DFT results

| Formula | Symmetry | Case | Method | Remark | Result | measured |
|---|---|---|---|---|---|---|
| Al5IrRh4 | P4/mmm | - | r2SCAN meta-GGA | - | phonon resistivity ρ_ph perpendicular to c at T = 300 K 5.134 μΩ·cm; ρ_ph(300 K) along c 5.608 μΩ·cm; electron-phonon coupling parameter 0.127; electron MFP at 300 K 56.84 nm | - |
| V3Si | P4/mmm | - | r2SCAN meta-GGA | - | phonon resistivity ρ_ph perpendicular to c at T = 300 K 42.02 μΩ·cm; ρ_ph(300 K) along c 35.01 μΩ·cm; electron-phonon coupling parameter 0.528; electron MFP at 300 K 3.196 nm | V3Si (A15, Pm-3n): resistivity = 89 μΩ cm (polycrystal, 298 K, stoichiometric, arc-melted), resistivity = 75 μΩ cm (single crystal, 300 K), electron–phonon coupling constant = 1.1 |
| SnSr2SiGe | Pm | - | r2SCAN meta-GGA | - | volume per atom 28 Å^3/atom | - |
| Ni3PdIn8 | Pm-3m | - | HSE06 hybrid DFT | - | Γ-point frequency of the computational cell's topmost phonon branch 187.0 cm^-1; energy relative to the composition-weighted average of PdIn2 and NiIn2 in their Fm-3m forms 3.829 meV/atom | - |
| AlInSb2 | R3m | - | r2SCAN meta-GGA | without LO-TO splitting | ω_max(Γ) 319 cm^-1 | - |
| TaGaO4 | F-43m | - | r2SCAN meta-GGA | - | volume per atom 25 Å^3/atom | - |
| AuCs4RbP2 | R-3m | - | HSE06 hybrid DFT | - | minimum optical phonon frequency ω_min at the Γ point (imaginary modes negative) 26.80 cm^-1 | - |
| SnGe8Si3 | P3m1 | - | HSE06 hybrid DFT | - | minimum optical phonon frequency ω_min at the Γ point (imaginary modes negative) 42.45 cm^-1 | - |
| PtHfSSe3 | P3m1 | (0001)-plane biaxial strain: +1.5% | r2SCAN+D3(BJ) | - | strain energy 5.372 meV/atom; avg. in-plane stress (+ = tension) 2.468 GPa | - |
| ZnTaF6 | P312 | - | MACE-MPA-0 (machine-learned potential) | - | minimum optical phonon frequency ω_min at the Γ point (imaginary modes negative) 90.57 cm^-1 | - |
| Li2RbCsS2 | P4mm | - | DFT (PBEsol) | - | minimum optical phonon frequency ω_min at the Γ point (imaginary modes negative) 66.34 cm^-1 | - |
| Zn2AgTi | Fm-3m | - | PBEsol+SOC | - | formation energy per atom -0.1 eV per atom | - |
| ZnMgSSe | R3m | (10-10)-plane biaxial strain: -2.4% | r2SCAN meta-GGA | - | c lattice constant 19.13 Å; mass per unit volume 3.769 g/cm3; mean nearest-neighbor separation 2.373 Å; shortest Zn–X distance (X in the first shell) 2.316 Å; longest Zn–X distance (X = first-shell neighbor) 2.455 Å; (10-10) out-of-plane strain 2.182 % | - |
| Al3Sb2As | Cm | - | MACE-MPA-0 (machine-learned potential) | - | Hill-averaged shear modulus G_H 26.58 GPa; Young's modulus E in the Hill approximation 68.92 GPa; ν_H 0.297; Vickers hardness (empirical model) 4.013 GPa; longitudinal sound velocity v_l (polycrystalline) 4.785 km/s; transverse elastic wave velocity in the polycrystal 2.573 km/s | - |
| CoCsSe2 | C2/m | - | DD-RSH-CAM | - | calculated electronic band gap 1.9 eV | - |
| ThCu2Sb2 | P-3m1 | - | r2SCAN meta-GGA | - | minimum optical phonon frequency ω_min at the Γ point (imaginary modes negative) 60.83 cm^-1 | - |